We ran SevenNet-l3i5 (machine-learned potential) on ordered Ga₀.₂₅Al₀.₇₅As (P2/m, monoclinic) (ε_biax = +1% in the (100) plane) and found that its strain energy is 0.828 meV per atom and its mean in-plane normal stress in the tension-positive convention is 0.708 GPa. We ran PET-OMAD-S (machine-learned potential) on B₂NP (R3m, rhombohedral) (ε_biax = +1.5% in the (0001) plane) and found that its strain energy is 5.394 meV per atom and its mean in-plane normal stress in the tension-positive convention is 6.541 GPa. We ran DFT (PBE) on ordered Hf₀.₅Ti₀.₅N (P4/mmm, tetragonal) (ε_biax = +3% in the (001) plane) (remark: doubtful) and found that its strain energy is 32.08 meV per atom. When NaCuSe (P4/nmm, tetragonal) (ε_biax = +1.6% in the (110) plane) is calculated with DFT (PBE), the strain energy is 1.479 meV per atom and the mean in-plane normal stress in the tension-positive convention is 0.790 GPa. We ran Stillinger-Weber (force field) on a sheet of W2MoS3Se3 (+2.4% uniaxial strain in its plane, at right angles to a shortest lattice vector) and found that its strain energy is 6.049 meV per atom and its uniaxial stress (tension positive) is 2.650 N/m. We ran PET-OMat-S (machine-learned potential) on V3Sb2Se3 (P-62m) (+1.2% uniaxial strain along [0001]) and found that its strain energy is 0.582 meV per atom and its uniaxial stress (tension positive) is 0.896 GPa. We ran PET-OMAD-S (machine-learned potential) on Ga2AlPAs2 (I-4m2) (-2.4% biaxial strain in the (100) plane) and found that its strain energy is 11.63 meV per atom and its mean in-plane normal stress in the tension-positive convention is -3.594 GPa. We ran Tersoff (force field) on ordered Ge₀.₂Si₀.₈ (R3m, rhombohedral) (ε_biax = -1.5% in the (0001) plane) and found that its strain energy is 6.151 meV per atom and its mean in-plane normal stress in the tension-positive convention is -3.256 GPa.